First-principles data

Compound, Symmetry, System, Theory, Remark, Result
MgHg4Se2Te3, R3m, -, PET-OMat-S (machine-learned potential), -, G_Hill 12.68 GPa; isotropic Young's modulus in the Voigt–Reuss–Hill (VRH) scheme 34.02 GPa; stiffness matrix element C11 57.49 GPa; stiffness matrix element C12 26.46 GPa; stiffness matrix element C13 23.08 GPa; stiffness matrix element C33 61.36 GPa
SrCa3Li2, #99, -, PET-MAD-S 1.6 (machine-learned potential), -, stiffness matrix element C44 14.44 GPa; Poisson's ratio νH in the Hill approximation 0.225; longitudinal sound speed in the polycrystalline material 4.188 km s⁻¹; polycrystalline shear wave velocity 2.494 km s⁻¹; θD^el 245.8 K
ZrTiN2, #59, -, LDA (VWN), -, DOS within ~0.2 eV of EF 0.388 states/eV per atom
L12 FePt3, Pm-3m, +1.5% uniaxial strain along [110], HSE06, not the ground state, theoretical band gap Eg 0.00 eV